Computed values

[r²SCAN with HSE06 band edges] InAl7N8 (indium aluminum nitride) (#8), interstitial Co atom (Co_i), an ordered alloy (remark: a lower state may be missing; less sure for a partly filled d or f shell; an unsure finite-size correction; the host's gap may be too narrow): (2+/3+) defect level above the top of the valence band = 0.97 eV, (2+/3+) defect level below the bottom of the conduction band = 3.56 eV
[r²SCAN] amorphous In-Ga oxide (In:Ga = 1:2), O atom (bonded to 2 In and 1 Ga; to 2 In and 2 Ga without the defect; 3.84 Å from the defect) at an O vacancy holding two H (charge +2; as one H on metal and a hydroxyl; the missing O was bonded to 1 In and 2 Ga; nearest metals Ga at 1.8 Å, In at 2.1 Å, Ga at 2.2 Å, In at 3.3 Å and Ga at 3.6 Å) (remark: such values missed their lab check; a learned potential made the glass; the structure isn't a minimum in HSE06): C_Q(¹⁷O) = 6.33 MHz, η (EFG) = 0.31
[r²SCAN+rVV10] vacuum-separated Hf0.5Zr0.5O2 (011) slab containing 8 cation planes and constructed from the non-centrosymmetric orthorhombic structure (space group Pca2_1), polar axis c, Hf and Zr in alternate planes, with 1 × (O replaced by 2 F) on each face per 37 Å² cell, faces named by its polarization as cut (remark: not checked against measurements; the film left that phase as it relaxed, and what it became depends on the search): mean bond length of F bound to 1 cation (at the polarization's positive face) = 1.91 Å, mean Bader charge of F bound to 1 cation (at the polarization's positive face) = -0.70 e, mean d(M–F_2c) at the P⁺ surface = 2.18 Å, avg. Bader charge of F (CN = 2, +P surface) = -0.80 e, mean d(M–O_3c) at the P⁺ surface = 2.10 Å, avg. Bader charge of O (CN = 3, +P surface) = -1.29 e
[B2GP-PLYP-D3(BJ)//ωB97X-D3(BJ)] the gas-phase dissociative ionization e⁻ + SiF(OMe)3 → SiF(OMe)2⁺ + OCH3 + 2 e⁻ (remark: not checked against measurements): E_th (thermochemical, 0 K) = 12.12 eV
[CCSD(T)//ωB97X-D3(BJ)] gas-phase dissociative electron attachment e⁻ + Te(tBu)2 → Te(tBu) + tBu⁻ (remark: not checked against measurements): E_th (thermochemical, 0 K) = 2.01 eV
[r²SCAN-D4//ωB97X-D3(BJ)] F⁻ production by DEA to gas-phase NbF2Cl2 with NbFCl2 as the neutral fragment (remark: not checked against measurements): E_th (thermochemical, 0 K) = 2.40 eV
[RPBE//r²SCAN+rVV10] a-SiO2 with 4.1 OH/nm², etch step (*O)Si(OH)3 + H2O(g) → *OH + Si(OH)4(g) (H2O breaking the last Si-O back bond, with a neighbouring group of the surface as the proton's relay; once the site has reacted with 1 H2O), at a site where one Si atom starts bonded to O at 1.61, O at 1.62, O at 1.63, O at 1.64 Å, 1.45 nm² cell (remark: r2SCAN+rVV10 missed its lab check on barriers; one patch of a glass that a learned potential made; one site of one small amorphous model; the surface is metastable, as it has a lower form): activation barrier relative to the adsorbed state = 1.27 eV, energy of the transition state relative to the isolated reactants = 1.06 eV, reverse barrier from the adsorbed products = 1.62 eV, maximum energy climb along the path through desorption, from any state to a later one = 1.27 eV
[LC-ωPBE-D3(BJ)/SMD//B3LYP-D4] cleavage of the Si–O bond in SiH3-OH by aqueous HF2⁻, 3 further explicit waters, etchant at 1 mol/L, an alternative to the lowest path found, associative path (remark: this method missed its lab check; rough, as a constrained structure stands in for a saddle): Δ‡G at 25 °C (greatest increase from the reactants or any preceding local minimum) = 68.7 kJ mol⁻¹
[RPBE//rev-vdW-DF2] the reaction TaH* → Ta* + H* on Si-terminated TaSi2(10-12) (remark: the surface itself rearranges): forward barrier E_a,fwd, referenced to the adsorbed reactant = 0.33 eV
[r²SCAN] Σ5 (001) twist grain boundary in diamond-cubic C: radius of the largest interstitial hole, to the nearest nucleus = 2.03 Å
[transition-state theory on r²SCAN+rVV10] Si28B6P4O75 model of BPSG with three B and two P for every 14 Si, reaction P-O + NH3 → P-NH2 + H-O of one molecule with one P-O bond, at one 1.58 Å bond picked as typical, with the attacked P bonded to 4 O, and the leaving O to 1 B and 1 P at an angle of 140° to the bond (remark: not checked against measurements; the glass is a bond-switching model; other bonds change too; may be several orders of magnitude too high; rough, as the saddle's unstable mode wasn't resolved; no tunnelling or back reaction): common logarithm of the rate per bond in s⁻¹ at sorption equilibrium with 1 bar of gas at 25 °C = -27.2
[r²SCAN+rVV10] P42/nmc-phase ZrO2 whose cation sites are 6.25% Y and whose O sites are 1.56% vacant, the vacancies compensating the dopant, clamped to the polar phase's (111) plane at +1% biaxial strain, in its own lowest orientation, one quasi-random Zr30Y2O63 cell: Born effective charge Z* of Y (average) = 3.99 e, Born effective charge Z* of Zr (average) = 5.39 e, Born effective charge Z* of O (average) = -2.69 e
[r²SCAN+rVV10//rev-vdW-DF2] dissociation of adsorbed CH3N into adsorbed CH3 and N on the Al/Sc-terminated Al3Sc(111) surface (remark: not checked against measurements): reaction energy E_rxn, non-interacting separate adsorbates = 0.25 eV
[r²SCAN+rVV10] (Ca, Hf) co-doped layered hexagonal GaN with 16.7% Ca and 16.7% Hf on the cation sites, layers held flat, stress-free, one quasi-random Ga32Ca8Hf8N48 cell (remark: the same calculation in HSE06 missed its lab check): computed E_gap (counting any defect levels) = 1.57 eV
[PBEsol on HSE06 geometries] diamond cubic Si (Fd-3m), B on Si's site next to Pt on Si's site, charge 0, spin 1/2, about C3v symmetry, nucleus: Si with 4 Si at 2.36 to 2.37 Å, 5.77 Å from the atom with the most spin, mean of 3 alike: site spin magnetisation (Voronoi-cell integration) = 0.011 electrons
[ωB97M-V//PBE0-D3(BJ)] gas-phase reaction W(CO)5(NCMe) → W(CO)4(NCMe) + CO, NCMe: acetonitrile (remark: this method missed its lab check): bond dissociation enthalpy at 298 K = 169.3 kJ mol⁻¹, Gibbs free energy of reaction at 298 K and 1 bar = 116 kJ mol⁻¹, Gibbs free energy of reaction at 500 K and 1 bar = 79 kJ mol⁻¹, Gibbs free energy of reaction at 700 K and 1 bar = 41 kJ mol⁻¹